First-principles data

[r2SCAN] Ti2W2Rh [I4/mmm]: E_form = -0.44 eV/atom
[r2SCAN] KP2TeO8 [P-3]: E_form = -1.91 eV/atom
[r²SCAN+U] FeLiO14P4V [#1]: E_form = -2.42 eV/atom
[r²SCAN+rVV10] Bi4Sn3 [#215]: E_form = 0.07 eV/atom